Simulation summary

## Ba4ZrO6 in R-3c
an optimally tuned hybrid with spin-orbit coupling results
calculated band gap: 5.24 eV

## Ag8In8OTe7Se8 in C2
HSEsol results
calculated band gap: 0.68 eV

## Y2VO5 in Pnma
DFT-HSE06 results
calculated band gap: 3.37 eV

## Pb7CdZr4Ti4O24 in Fmm2
r2SCANh results
calculated band gap: 3.38 eV

## Sr2SBr2 in P-3m1
G0W0 with spin-orbit coupling results
calculated band gap: 5.80 eV

## LiCu2TaSe4 in P-42m
DFT-r2SCAN results
calculated band gap: 1.72 eV

## BeAl2Te4 in I-4, start: r²SCAN
GW (G₀W₀@r2SCAN) results
calculated band gap: 2.96 eV

## Ta2VS6 in Cm
r2SCAN+rVV10 results
calculated band gap: 0.52 eV

## Lu2Hf2O7 in C2/m
DD-r2SCANH with spin-orbit coupling results
calculated band gap: 7.06 eV

## AcTaO4 in Cmc21
GW (G₀W₀@r2SCAN) results
calculated band gap: 5.24 eV

## In2TeS4 in Pmma
DFT-HSE06 results
calculated band gap: 1.36 eV

## Cu16Fe8Si7PSe32 in C2
DFT-r2SCAN results
calculated band gap: 0.17 eV

## Sr2GdMoO6 in P21/c
DFT-HSE06 results
calculated band gap: 1.11 eV

## ScTaC in Pmmn
DFT-r2SCAN results
calculated band gap: 0.00 eV

## ScWN3 in R3c
r2SCANh results
calculated band gap: 2.45 eV

## cubic CsAuCl3
DFT-r2SCAN results
calculated band gap: 0.00 eV